Computed values

AgGa in Pm-3m, #221, cell parameters taken from IrGa
functional: r²SCAN
mean NN distance: 2.623 Å
average of the 8 shortest interatomic distances from the Ag site: 2.623 Å

Ru3Ti2W in Cmmm, #65, under uniaxial strain of -1.5% in the [100] direction, other dimensions fixed
functional: GGA-PBE
mean NN distance: 2.650 Å
min. Ti–1NN distance: 2.651 Å
distance from Ti to its farthest first-shell neighbor: 2.665 Å

Ge2LaO6Rb in P4/mmm, #123, cell parameters taken from RbLaSn2O6
functional: GGA-PBEsol
mean NN distance: 2.195 Å
average of the 6 shortest interatomic distances from the Ge site: 2.057 Å

ordered W0.25Mo0.75Te2 in Pmm2, #25, [010], [001] shear strain component = +3%
functional: rev-vdW-DF2
mean NN distance: 2.729 Å
min. Te–1NN distance: 2.728 Å
distance from Te to its farthest first-shell neighbor: 2.738 Å

ordered HgS0.5Se0.5 in P3m1, #156, ε_biax = +2.4% in the (0001) plane, all other strains zero
functional: GGA-PBEsol
mean NN distance: 2.620 Å
min. Hg–1NN distance: 2.590 Å
distance from Hg to its farthest first-shell neighbor: 2.707 Å

Cu6NbTaTe8 in P-42m, #111, ε_biax = +1.6% in the (110) plane, all other strains zero
functional: GGA-PBEsol
mean NN distance: 2.596 Å
min. Nb–1NN distance: 2.641 Å
distance from Nb to its farthest first-shell neighbor: 2.981 Å

CdSSeSn, isolated sheet, cell parameters taken from SnGeSSe
functional: GGA-PBEsol
mean NN distance: 2.583 Å
z_max − z_min of the atomic positions: 2.819 Å
average of the 3 shortest interatomic distances from the Cd site: 2.559 Å

Co2IP in R-3m, #166, cell parameters taken from Fe2PI
functional: GGA-PBEsol
mean NN distance: 2.367 Å
average of the 3 shortest interatomic distances from the Co site: 2.201 Å

Ga2H2Pb in P-3m1, #164
functional: GGA-PBEsol
remark: doubtful
mean NN distance: 1.869 Å

Ag2AlLi in Fm-3m, #225, cell parameters taken from LiAg2In
functional: GGA-PBEsol
mean NN distance: 2.817 Å
average of the 8 shortest interatomic distances from the Al site: 2.817 Å

Sn3SiGe5C9 in P31m, +2% biaxial strain in the (0001) plane, other dimensions held
functional: GGA-PBEsol
mean NN distance: 1.999 Å
min. Ge–1NN distance: 1.952 Å
distance from Ge to its farthest first-shell neighbor: 2.086 Å

Br2Ni, isolated sheet, +2% in-plane uniaxial strain perpendicular to the shortest lattice vector, other dimensions fixed
functional: GGA-PBEsol
mean NN distance: 2.501 Å
z_max − z_min of the atomic positions: 2.736 Å
min. Ni–1NN distance: 2.501 Å
distance from Ni to its farthest first-shell neighbor: 2.521 Å